Simulation summary

Cs2PtP2 (C2/c), C substituting for P, 1 in 12 / HSE06 / net magnetic moment of the simulation cell (spin only): 1 Bohr magnetons / maximum local spin moment: 0.185 Bohr magnetons
wurtz-stannite Ag₂CdGeS₄, W_Ag, 1 in 8 / TM / net magnetic moment of the simulation cell (spin only): 0.945 Bohr magnetons / maximum local spin moment: 0.578 Bohr magnetons